{"formula": "RhCo₃Ni₂", "sg": "P3m1", "xc": "HSE06", "theoretical bandgap [eV]": 0.0}
{"formula": "SrNi₄Ga₂ (101)", "sg": "I4/mcm", "case": "7.9 Å film", "xc": "r2SCAN", "surface energy per unit area [J m-2]": 1.3}